Computed values

a-SiO2 slab with 4.1 surface OH per nm², reaction O-[C6H15Si]* + Hf(NMe2)4 → O-Hf(NMe2)3* + [C6H15Si]NMe2 (Hf(NMe2)4 = tetrakis(dimethylamido)hafnium) at a full inhibitor layer of butyl(dimethylamino)dimethylsilane (bound by SiMe2(nBu)(NMe2) + H* → SiC6H15* + C2H7N; 2.1 per nm²), lateral cell area 1.45 nm², under 10 Pa of gas
functional: transition-state theory on HSE06-D3(BJ)//r2SCAN+rVV10
remark: not checked against measurements; from a constrained structure, not a true saddle; one patch of a glass that a learned potential made; the separated products may be too high; the slab has a lower form; the true top may be higher; with estimated vibrations
log₁₀ of the net reaction rate per surface site (s⁻¹) at 150 °C, side reactions ignored: -19.9
log₁₀ of the net reaction rate per surface site (s⁻¹) at 250 °C, side reactions ignored: -17.1
log₁₀ of the net reaction rate per surface site (s⁻¹) at 350 °C, side reactions ignored: -15.2